Simulation summary

compound, symmetry, case, functional, remark, electron affinity [eV]
orthorhombic CaY₂Se₄(1 1 0) surface, Imma, 14.5 Å thick film, LDA, -, 4.09
monoclinic HfZrTiS₆, Cm, "freestanding sheet, 1 monolayer", HSE06+D3, -, 5.29
orthorhombic CuInTe₂(1 0 0) surface, Pmn2₁, 6.6 Å thick film, LDA, -, 4.39
orthorhombic ordered CdS₀.₅Se₀.₅(0 0 1) surface, Pmmn, 7.8 Å thick film, HISS, -, 4.61
rhombohedral MgNi₃F₈, R3̄m, "freestanding sheet, 2L", vdW-DF, -, 5.78
hexagonal BaPdO₃(101̄0) surface, P6₃mc, 9.8 Å thick film, PBEsol, -, 2.39
PdTl2Br2Cl4, I4/mmm, "(100) surface, 10.4 Å film", LDA, -, 6.19
La2CoPtO6, P21/c, "(010) surface, 8.7 Å film", r2SCAN, -, 4.52
trigonal Li₂PdI₆, P3̄1m, "freestanding sheet, 1 monolayer", rVV10, -, 5.54
monoclinic SnGeBi₄Se₈, Cm, "freestanding sheet, 1 monolayer", HSEsol, doubtful, 5.85
rhombohedral CsIF₆(112̄0) surface, R3̄, 16.2 Å thick film, r²SCAN+SOC, -, 3.39
rhombohedral Ga₄AlAs₄Sb(112̄0) surface, R3m, 8.1 Å thick film, r²SCAN+rVV10, -, 4.00
orthorhombic Cd₂ZnS₃(0 1 0) surface, Pmn2₁, 12.1 Å thick film, HSE06, -, 3.86
scheelite-type LuVO₄(1 0 1) surface, -, 9.0 Å thick film, r²SCAN+D3(BJ)-ATM, -, 2.94
BiSeBr, -, freestanding sheet, HSE12s, doubtful, 4.97
Ga3As2Sb, P31m, "(10-10) surface, 18.5 Å film", HISS, -, 3.84